Computed values

Q: What does optB88-vdW give for a neutral vacancy on the Bi sublattice in Ag1 Bi1 In1 in No. 216 (24 atoms per supercell)?
A: The DOS near E_F (about ±0.4 eV) is 0.506 states/eV per atom.

Q: What does LDA give for Mg incorporated on the Ca sublattice (site 1 of 2) in Al3 Ca2 Si4 in No. 4 (1 out of 8)?
A: The DOS near E_F (about ±0.4 eV) is 0.357 states/eV per atom.

Task: estimate the r2SCAN+rVV10 result for Sc substituting for Zr (6-fold site) in hexagonal ZrO in P-62m (16.7% Sc).
Answer: DOS near E_F (about ±0.4 eV) 0.296 states/eV per atom

Task: estimate the r2SCAN result for a neutral vacancy on the Ga sublattice in Ga1 Ge1 Mn1 in No. 139 (30 atoms per supercell).
Answer: DOS near E_F (about ±0.4 eV) 0.487 states/eV per atom, spin polarisation in the vicinity of the Fermi level -23.37 %, total magnetization of the cell 31.44 μB and largest on-site spin moment 3.405 μB

Q: What does PBEsol give for ordered Hf2Ge0.5Si0.5 in No. 124?
A: The DOS near E_F (about ±0.4 eV) is 0.458 states/eV per atom.

Task: estimate the HSE06 result for a neutral vacancy on the N sublattice (site 1 of 3) in N6 Ti1 Zr5 in No. 164 (36 atoms per supercell).
Answer: DOS near E_F (about ±0.4 eV) 0.307 states/eV per atom

Task: estimate the r2SCAN+D3(BJ) result for Br2 I1 Ti1 in No. 40.
Answer: DOS near E_F (about ±0.4 eV) 0.949 states/eV per atom, spin polarisation in the vicinity of the Fermi level 22.36 % and largest on-site spin moment 0.107 μB

Task: estimate the vdW-DF-cx result for Re incorporated on the Fe sublattice in awaruite (Ni3Fe) (1 out of 8).
Answer: DOS near E_F (about ±0.4 eV) 0.953 states/eV per atom, spin polarisation in the vicinity of the Fermi level -48.73 %, total magnetization of the cell 34.26 μB and largest on-site spin moment 2.916 μB

Task: estimate the HSE06 result for a neutral vacancy on the Cu sublattice in Cu2 Ge2 Ni3 in No. 166 (28 atoms per supercell).
Answer: DOS near E_F (about ±0.4 eV) 0.345 states/eV per atom

Q: What does PBEsol give for Au3 La3 Ni3 Sb1 Sn5 in No. 1 (dopants on nearby sites)?
A: The DOS near E_F (about ±0.4 eV) is 0.413 states/eV per atom.

Task: estimate the r2SCAN+rVV10 result for neutral interstitial H in F5 Pd1 in No. 15 (36 atoms per supercell).
Answer: DOS near E_F (about ±0.4 eV) 0.732 states/eV per atom

Q: What does LDA give for a neutral vacancy on the N sublattice (next to 3 Al) in ordered In1.5Al1.5N2As in No. 8 (36 atoms per supercell)?
A: The DOS near E_F (about ±0.4 eV) is 0.194 states/eV per atom.

Q: What does r2SCAN give for Mn incorporated on the Cr sublattice in Al3 Cr1 La2 in No. 194 (1 out of 6)?
A: The DOS near E_F (about ±0.4 eV) is 0.590 states/eV per atom, the spin polarisation in the vicinity of the Fermi level is 7.87 %, the total magnetization of the cell is 20.14 μB and the largest on-site spin moment is 4.040 μB.

Task: estimate the HSE06 result for neutral interstitial H in Al1 Ga5 Sn1 in No. 123 (28 atoms per supercell).
Answer: DOS near E_F (about ±0.4 eV) 0.315 states/eV per atom

Task: estimate the rev-vdW-DF2 result for a Si substitutional in fcc Rh (1 out of 27).
Answer: DOS near E_F (about ±0.4 eV) 1.322 states/eV per atom

Q: What does HSE06 give for a neutral vacancy on the Sc sublattice in Pd5 Sc1 Si1 in No. 123 (28 atoms per supercell)?
A: The DOS near E_F (about ±0.4 eV) is 0.225 states/eV per atom.

Q: What does r2SCAN give for Ge1 In3 in No. 139?
A: The DOS near E_F (about ±0.4 eV) is 0.415 states/eV per atom.

Q: What does PBEsol give for Ag2 Au3 Cu12 Zn10 in No. 42 (pair arrangement: intermediate)?
A: The DOS near E_F (about ±0.4 eV) is 0.303 states/eV per atom.

Q: What does PBEsol give for Co1 Cu1 Ni6 in No. 123?
A: The DOS near E_F (about ±0.4 eV) is 1.256 states/eV per atom, the spin polarisation in the vicinity of the Fermi level is -62.24 % and the largest on-site spin moment is 1.773 μB.

Q: What does r2SCAN give for neutral interstitial Nb in Cl6 Nb1 Rb2 in No. 225 (36 atoms per supercell)?
A: The DOS near E_F (about ±0.4 eV) is 0.737 states/eV per atom.

Task: estimate the PBEsol result for Au incorporated on the Ag sublattice (site 3 of 4) in Ag6 Ca1 Mg1 in No. 25 (1 out of 24).
Answer: DOS near E_F (about ±0.4 eV) 0.323 states/eV per atom

Task: estimate the r2SCAN result for Br incorporated on the Te sublattice (site 2 of 2) in As1 La4 Te3 in No. 65 (1 out of 12).
Answer: DOS near E_F (about ±0.4 eV) 0.543 states/eV per atom

Task: estimate the optB88-vdW result for layered LiMoO2 in No. 166.
Answer: DOS near E_F (about ±0.4 eV) 0.259 states/eV per atom

Q: What does r2SCAN+D3(BJ)-ATM give for a neutral vacancy on the Zn sublattice (next to 2 Pt and 1 Zn) in Pt1 Y2 Zn3 in No. 25 (24 atoms per supercell)?
A: The DOS near E_F (about ±0.4 eV) is 0.617 states/eV per atom.